Calculated properties

| compound | space group | theory | shear modulus G [GPa] | Young's modulus E [GPa] | Poisson ratio | density ρ [g/cc] | hydrostatic bulk modulus [GPa] | universal anisotropy index (5G_V/GR + KV/KR − 6) |
|---|---|---|---|---|---|---|---|---|
| MgCuAgIn | F-43m | DFT (r2SCAN) | 31.6 | 84.4 | 0.34 | 7.48 | 86.4 | 4.2 |
| ScRh4Zn8 | I4/mmm | DFT (r2SCAN) | 57.9 | 151 | 0.31 | 8.31 | 130 | 1.4 |
| SrRh2Zn2 | I4/mmm | DFT (r2SCAN) | 26.4 | 72.1 | 0.37 | 7.46 | 87.9 | 0.52 |
| ZrNiAuAl | P63mc | DFT (r2SCAN) | 69.7 | 182 | 0.31 | 9.45 | 157 | 0.04 |
| In5Ga2Sn2 | C2/m | DFT (r2SCAN) | 8.4 | 23.4 | 0.40 | 6.72 | 35.0 | 4.0 |
| MgRuO4 | P21/c | DFT (r2SCAN) | 79.7 | 203 | 0.28 | 4.90 | 146 | 2.6 |
| MgMn5O8 | I-4m2 | r2SCAN+U | 55.0 | 146 | 0.33 | 4.55 | 140 | 1.1 |
| HfIr5Al4 | P4/mmm | DFT (r2SCAN) | 130 | 332 | 0.28 | 14.6 | 247 | 0.07 |
| La2CoCuGe4 | Amm2 | DFT (r2SCAN) | 51.0 | 129 | 0.26 | 7.28 | 90.2 | 0.23 |
| IrPdZnIn | Pmmm | DFT (r2SCAN) | 61.6 | 166 | 0.35 | 12.9 | 178 | 2.0 |
| Y6AuZn5 | Cmmm | DFT (r2SCAN) | 36.4 | 93.0 | 0.28 | 6.45 | 69.7 | 0.40 |
| C12H33F12N6NaO12Si2 | P-1 | r2SCAN+rVV10 | 11.4 | 30.2 | 0.33 | 1.97 | 27.2 | 1.3 |